First-principles data

La10Se19 (P42/n), F on Se's site, site 2a at 0.25 0.25 0.25 / HSE06 (remark: further charges may be stable) / transition level above valence band (+1/0) 1.04 eV / transition level below conduction band (+1/0) 0.01 eV